Computed values

DFT (r2SCAN) predicts that Pd$_{i}$ in normal spinel Al$_{2}$MgO$_{4}$ (remark: the guest may have taken a host atom's site) has a Pd–O nearest-neighbour bond length for charge +4 of 1.98 Å.